DFT results

Q: What does r²SCAN+rVV10 give for lone Y atom on a substrate-free h-BN monolayer having a divacancy (adsorption minimum, periodically repeated 70-atom sheet)?
A: The highest filled level relative to the vacuum (on the atom's side) is -3.18 eV and the lowest empty level relative to the vacuum (on the atom's side) is -2.56 eV.

Q: What does r²SCAN+rVV10 give for a single Rh atom on unsupported pristine monolayer hexagonal BN at 2% equibiaxial tensile strain (adsorption minimum, periodically repeated 72-atom sheet)?
A: The highest filled level relative to the vacuum (on the atom's side) is -4.25 eV and the lowest empty level relative to the vacuum (on the atom's side) is -3.10 eV.

Q: What does r²SCAN+rVV10 give for single Cd atom on freestanding monolayer 1H-WSe2 with a V_W defect (relaxed adsorption geometry, approach from above, periodic sheet of 80 atoms)?
A: The highest filled level relative to the vacuum (on the atom's side) is -5.06 eV and the lowest empty level relative to the vacuum (on the atom's side) is -4.80 eV.

Q: What does r²SCAN+rVV10 give for isolated Sn atom on a suspended pristine 1H-WSe2 monolayer (adsorption minimum, periodically repeated 81-atom sheet)?
A: The highest filled level relative to the vacuum (on the atom's side) is -4.50 eV and the lowest empty level relative to the vacuum (on the atom's side) is -3.66 eV.

Task: estimate the r²SCAN+rVV10 result for isolated Ga atom on a suspended pristine 1H-MoS2 monolayer (adsorption minimum, periodically repeated 81-atom sheet) (remark: the spin state depends on the k-mesh).
Answer: highest filled level relative to the vacuum (on the atom's side) -4.17 eV and lowest empty level relative to the vacuum (on the atom's side) -4.09 eV

Q: What does HSE06+rVV10 on r²SCAN+rVV10 geometries give for isolated Ta atom on substrate-free 1T-HfSe2 single layer with a cross-layer Se vacancy pair on nearest-neighbour top and bottom sites (adsorption minimum, periodically repeated 46-atom sheet) (remark: the spin state depends on the k-mesh)?
A: The highest filled level relative to the vacuum (on the atom's side) is -4.81 eV and the lowest empty level relative to the vacuum (on the atom's side) is -4.51 eV.

Q: What does r²SCAN+rVV10 give for one Au atom on free-standing pristine monolayer GaSe (where it lands, in a periodic sheet of 64 atoms)?
A: The highest filled level relative to the vacuum (on the atom's side) is -5.07 eV and the lowest empty level relative to the vacuum (on the atom's side) is -4.48 eV.

Task: estimate the r²SCAN+rVV10 result for single Ru atom on freestanding monolayer 1H-MoS2 with an O_S substitutional defect in the upper face (relaxed adsorption geometry, approach from above, periodic sheet of 81 atoms).
Answer: highest filled level relative to the vacuum (on the atom's side) -5.15 eV and lowest empty level relative to the vacuum (on the atom's side) -4.44 eV

Task: estimate the HSE06+rVV10 on r²SCAN+rVV10 geometries result for lone Nb atom on a substrate-free h-BN monolayer having a divacancy (adsorption minimum, periodically repeated 70-atom sheet).
Answer: highest filled level relative to the vacuum (on the atom's side) -4.69 eV and lowest empty level relative to the vacuum (on the atom's side) -2.55 eV

Task: estimate the r²SCAN+rVV10 result for lone Hf atom on a substrate-free h-BN monolayer having a divacancy (adsorption minimum, periodically repeated 70-atom sheet).
Answer: highest filled level relative to the vacuum (on the atom's side) -3.50 eV and lowest empty level relative to the vacuum (on the atom's side) -2.77 eV

Task: estimate the r²SCAN+rVV10 result for one Ga atom on free-standing monolayer h-BN with a four-atom hole (one N and its three neighbours) whose 6 rim atoms each carry one H (where it lands, in a periodic sheet of 74 atoms).
Answer: highest filled level relative to the vacuum (on the atom's side) -3.36 eV and lowest empty level relative to the vacuum (on the atom's side) -2.23 eV

Task: estimate the HSE06+rVV10 on r²SCAN+rVV10 geometries result for Pt adatom on free-standing 1L 1H-MoS2 with a V_Mo + 3V_S defect complex of adjacent sites, cut from the upper face (relaxed adsorption geometry, approach from above, periodic sheet of 77 atoms).
Answer: highest filled level relative to the vacuum (on the atom's side) -6.09 eV and lowest empty level relative to the vacuum (on the atom's side) -4.97 eV

Q: What does HSE06+rVV10 on r²SCAN+rVV10 geometries give for isolated Ir atom on a suspended pristine 1H-MoSe2 monolayer (adsorption minimum, periodically repeated 81-atom sheet)?
A: The highest filled level relative to the vacuum (on the atom's side) is -5.35 eV and the lowest empty level relative to the vacuum (on the atom's side) is -4.40 eV.

Task: estimate the r²SCAN+rVV10 result for isolated Fe atom on substrate-free 1T-PtS2 single layer with a cross-layer S vacancy pair on nearest-neighbour top and bottom sites (adsorption minimum, periodically repeated 46-atom sheet).
Answer: highest filled level relative to the vacuum (on the atom's side) -5.39 eV and lowest empty level relative to the vacuum (on the atom's side) -4.87 eV

Task: estimate the HSE06+rVV10 on r²SCAN+rVV10 geometries result for a single Co atom on unsupported pristine monolayer hexagonal BN at 4% equibiaxial tensile strain (adsorption minimum, periodically repeated 72-atom sheet).
Answer: highest filled level relative to the vacuum (on the atom's side) -3.92 eV and lowest empty level relative to the vacuum (on the atom's side) -1.99 eV

Task: estimate the HSE06+rVV10 on r²SCAN+rVV10 geometries result for single Ga atom on freestanding pristine monolayer 1T-ZrS2 (adsorption minimum, periodically repeated 48-atom sheet) (remark: the spin state depends on the k-mesh).
Answer: highest filled level relative to the vacuum (on the atom's side) -5.06 eV and lowest empty level relative to the vacuum (on the atom's side) -4.81 eV

Task: estimate the HSE06+rVV10 on r²SCAN+rVV10 geometries result for isolated Sn atom on substrate-free 1T-ZrS2 single layer with a cross-layer S vacancy pair on nearest-neighbour top and bottom sites (adsorption minimum, periodically repeated 46-atom sheet) (remark: the spin state depends on the k-mesh).
Answer: highest filled level relative to the vacuum (on the atom's side) -5.10 eV and lowest empty level relative to the vacuum (on the atom's side) -4.77 eV

Q: What does HSE06+rVV10 on r²SCAN+rVV10 geometries give for single In atom on freestanding pristine monolayer 1T-PtSe2 (adsorption minimum, periodically repeated 48-atom sheet) (remark: the spin state depends on the k-mesh)?
A: The highest filled level relative to the vacuum (on the atom's side) is -4.42 eV and the lowest empty level relative to the vacuum (on the atom's side) is -3.97 eV.

Task: estimate the HSE06+rVV10 on r²SCAN+rVV10 geometries result for one Li atom on free-standing monolayer 1H-MoTe2 with O in place of one Te of the upper face (where it lands from above, in a periodic sheet of 63 atoms).
Answer: highest filled level relative to the vacuum (on the atom's side) -4.61 eV and lowest empty level relative to the vacuum (on the atom's side) -3.65 eV

Task: estimate the r²SCAN+rVV10 result for one Ti atom on free-standing pristine monolayer 1H-MoS2 (where it lands, in a periodic sheet of 81 atoms).
Answer: highest filled level relative to the vacuum (on the atom's side) -4.18 eV and lowest empty level relative to the vacuum (on the atom's side) -3.89 eV

Q: What does r²SCAN+rVV10 give for Mo adatom on free-standing 1H-WSe2 monolayer with a WSe_6 vacancy, one W removed with all six nearest Se (adsorption minimum, periodically repeated 74-atom sheet)?
A: The highest filled level relative to the vacuum (on the atom's side) is -5.22 eV and the lowest empty level relative to the vacuum (on the atom's side) is -4.74 eV.

Q: What does r²SCAN+rVV10 give for one V atom on unsupported monolayer h-BN with a four-atom pore (one B and its three neighbours missing) (adsorption minimum, periodically repeated 68-atom sheet)?
A: The highest filled level relative to the vacuum (on the atom's side) is -3.50 eV and the lowest empty level relative to the vacuum (on the atom's side) is -2.52 eV.

Task: estimate the r²SCAN+rVV10 result for lone sodium atom on a free-standing one-layer 1T-HfS2 membrane with one missing S atom in the top face (relaxed adsorption geometry, approach from above, periodic sheet of 47 atoms) (remark: the spin state depends on the k-mesh).
Answer: highest filled level relative to the vacuum (on the atom's side) -4.52 eV and lowest empty level relative to the vacuum (on the atom's side) -4.43 eV

Q: What does HSE06+rVV10 on r²SCAN+rVV10 geometries give for one In atom adsorbed on free-standing monolayer h-BN perforated by a six-atom (one-ring) hole (adsorption minimum, periodically repeated 66-atom sheet)?
A: The highest filled level relative to the vacuum (on the atom's side) is -5.50 eV and the lowest empty level relative to the vacuum (on the atom's side) is -4.08 eV.